r2SCAN meta-GGA predicts that a (11-20)-oriented surface of rhombohedral In3Ga2As3Sb2 (space group #160) (6.5 Å film) has an electron affinity of 4.5 eV.

r²SCAN+rVV10 gives a film, in (010) orientation, of BaSnS2 (about 12 Å thick) an electron affinity of 1.8 eV.

DFT (PBEsol) predicts that the (001) surface of Sc4InN5 (space group I4/m) (6.8 Å film) has an electron affinity of 2.8 eV.

DFT (PBE) predicts that a (11-20)-oriented surface of ilmenite LiNbO3 (7.8 Å film) has an electron affinity of 3.2 eV. Measurements on LiNbO3 (R3c) find an electron affinity of 1.5 eV.

HSE06 hybrid DFT gives a two-dimensional (2D) nanosheet of monoclinic MgCdCl2Br2 (space group #8) (2 layers) (remark: doubtful) an electron affinity of 3.3 eV.

rSCAN predicts that a (100)-oriented surface of tetragonal LaSiGeTaO8 (space group #119) (10.4 Å film) has an electron affinity of 4.2 eV.

DFT (PBE) gives a sheet of CrGaS2Br2 (space group Pmm2) (1 layer) (remark: doubtful) an electron affinity of 5.6 eV.

RPBE predicts that a (11-20)-oriented surface of rhombohedral LiGaTe2 (space group #160) (8.7 Å film) has an electron affinity of 3.9 eV.

PW91 predicts that a (010)-oriented surface of monoclinic MgBe3O4 (space group #8) (4.3 Å film) has an electron affinity of 2.2 eV.

HSEsol predicts that a (100)-oriented surface of monoclinic YSc2In2N5 (space group #12) (18.7 Å film) has an electron affinity of 5.0 eV.

DFT (PBE) gives a (001)-oriented surface of orthorhombic BaSiN2 (space group #64) (3.8 Å film) an electron affinity of 1.3 eV.

DFT (PBEsol) gives a two-dimensional (2D) nanosheet of monoclinic WMoSeTe3 (space group #12) (2 layers) an electron affinity of 3.7 eV.

PBEsol+D3(BJ) gives a two-dimensional (2D) nanosheet of monoclinic As2Sb2SeTe5 (space group #6) (2 layers) (remark: doubtful) an electron affinity of 4.1 eV.

r²SCAN+rVV10 predicts that a (111)-oriented surface of cubic LaB6 (space group #221) (4.8 Å film) has an electron affinity of 3.8 eV.

DFT (PBE) predicts that the (100) surface of MgZn2S2Se (space group I-4m2) (8.0 Å film) has an electron affinity of 3.7 eV.

DFT (PBE) gives a (11-20)-oriented surface of rhombohedral Ga2PAs (space group #160) (5.8 Å film) an electron affinity of 4.8 eV.

HSE06@PBE predicts that the (010) surface of SnGe2C3 (space group Imm2) (20.0 Å film, hydrogen-capped) has an electron affinity of 2.3 eV.

rVV10 gives a sheet of AuI (space group P42/ncm) (1 layer) an electron affinity of 3.3 eV.

PBE+D3 predicts that the (010) surface of SbPO4 (space group P21/m) (7.3 Å film) has an electron affinity of 3.0 eV.

LDA+U gives a (001)-oriented surface of TiO2-II (space group #60) (4.9 Å film) an electron affinity of 4.3 eV. As measured, TiO2 (phase not stated) has an electron affinity of 4.2 eV (approximate, solar cell photoanode).

DFT (PBEsol) predicts that the (100) surface of InAl4P3As2 (space group Imm2) (8.0 Å film) has an electron affinity of 4.3 eV.

rev-vdW-DF2 predicts that a two-dimensional (2D) nanosheet of rhombohedral SnBiSbS4 (space group #160) (1 layer) (remark: doubtful) has an electron affinity of 5.4 eV.

DFT (PBEsol) predicts that a (100)-oriented surface of monoclinic Ge4Si (space group #12) (11.5 Å film, hydrogen-capped) has an electron affinity of 3.6 eV.

HSE03 predicts that a sheet of W2S3Te (space group Pmc21) (1 layer) (remark: doubtful) has an electron affinity of 3.2 eV.